Simulation summary

## RuO2(110) [P4_2/mnm]/Ge2Sb2Te5(0001) [P-3m1] stack
r2SCAN+rVV10 results
remark: this method failed a lab check: work of separation
work of separation: 0.492 J/m^2

## CoAl(110) [Pm-3m]/AgAlTe2(103) [I-42d] stack, lattice match 4
r2SCAN+rVV10 results
remark: this method failed a lab check: work of separation
work of separation: 1.65 J/m^2

## ScS(100) [Fm-3m]/LuS(100) [Fm-3m] stack
r2SCAN+rVV10 results
work of separation: 1.75 J/m^2
minimum distance across the interface d_min: 2.62 Å
contact potential difference: 0.320 eV

## Al(100) [Fm-3m]/InGaP2(001) [P-4m2] [zincblende (100)] stack, lattice match 3
r2SCAN+rVV10 results
remark: this method failed a lab check: work of separation
work of separation: 1.22 J/m^2